First-principles data

1. GaCuO$_3$ [R3c, No. 161]: r²SCAN largest site-resolved magnetic moment 0.90 μ_B, J$_s$ 0.00 T, energy of the lowest non-ferromagnetic order relative to the ferromagnetic state -113 meV per magnetic atom
2. Cu2VO3 [C2/m]: r2SCAN+U largest site-resolved magnetic moment 1.22 μ_B, J$_s$ 0.17 T, abs((N_↑ − N_↓)/(N_↑ + N_↓)) at E$_F$ 100 %